Calculated properties

r2SCAN+rVV10 gives AcAgS2 (P-421m) a mean electron effective mass of 0.33 electron masses.
r²SCAN gives Na3Cm2(BO3)3 (Amm2) a largest spin moment within a sphere of 6.45 μB, a mean spin splitting in the top 1 eV of filled states of 0.030 eV, a mean spin splitting in the bottom 1 eV of empty states of 0.008 eV and a best other order less best altermagnet of -0.1 meV per magnetic atom.